DFT results

Compound & Space group & Case & Method & ⁴³Ca quadrupolar coupling constant C$_Q$ [MHz] & Site spin magnetisation (Voronoi-cell integration) [electrons] \\
\hline
wurtzite AlN & P63mc & Ca on Al's site next to O on N's site, charge +1, spin 1/2, about C1 symmetry, nucleus: Ca with 4 N at 2.16 to 2.86 Å and 1 O at 2.20 Å, part of the defect, 2.22 Å from the atom with the most spin & DD-PBE0 on HSE06 geometries & -3.43 & 0.049 \\
bixbyite Y$_2$O$_3$ & - & calcium–nitrogen defect pair (Ca$_{Y}$–N$_{O}$), charge -1, spin 1/2, on the Y site with 6 O at a mean 2.28 Å, about C1 symmetry, nucleus: Ca with 5 O at 2.29 to 2.41 Å and 1 N at 2.51 Å, part of the defect, 2.51 Å from the atom with the most spin & r²SCAN on HSE06 geometries & 2.08 & 0.032 \\